Relaxed structures from a DFT study of the gas-phase ligand exchange Ga(CH3)2F + Al(CH3)3 → Ga(CH3)3 + Al(CH3)2F

They can include metastable forms and fragments. Learned potentials proposed many of the starting structures.

The products' complex (1 Al, 5 C, 1 F, 1 Ga and 15 H atoms, singlet), relaxed in ωB97X-D3(BJ):
23
pbc="F F F"
Ga 1.137 0.287 -0.848
C 2.809 0.887 -0.03
H 2.983 1.957 -0.229
H 3.673 0.328 -0.423
H 2.775 0.746 1.061
C 0.674 -0.102 -2.71
H 0.711 0.812 -3.325
H 1.379 -0.826 -3.146
H -0.339 -0.524 -2.786
F 0.657 -1.415 0.121
Al -0.828 -0.693 0.786
C -0.422 1.353 0.157
H -0.312 2.069 -0.679
H -1.526 1.318 0.245
H -0.031 1.848 1.058
C -2.373 -1.366 -0.195
H -2.518 -2.446 -0.019
H -2.273 -1.23 -1.285
H -3.308 -0.866 0.113
C -0.73 -0.554 2.727
H -0.881 -1.534 3.211
H 0.248 -0.171 3.066
H -1.505 0.123 3.129

The reactants' complex (1 Al, 5 C, 1 F, 1 Ga and 15 H atoms, singlet), relaxed in ωB97X-D3(BJ):
23
pbc="F F F"
Ga 0.491 0.515 1.32
C 2.321 1.033 1.753
H 2.365 2.089 2.057
H 2.985 0.895 0.885
H 2.71 0.425 2.584
C 0.412 -1.521 0.723
H 0.333 -1.782 1.792
H -0.285 -2.25 0.263
H 1.42 -1.777 0.369
F -0.77 0.638 2.584
Al -0.707 -0.378 -0.731
C -0.265 1.692 -0.275
H -1.111 1.726 -0.989
H -0.576 2.438 0.476
H 0.616 2.073 -0.81
C 0.263 -0.691 -2.394
H 0.21 -1.749 -2.703
H 1.332 -0.432 -2.303
H -0.148 -0.094 -3.226
C -2.603 -0.669 -0.401
H -2.856 -0.399 0.639
H -3.242 -0.062 -1.064
H -2.898 -1.722 -0.549
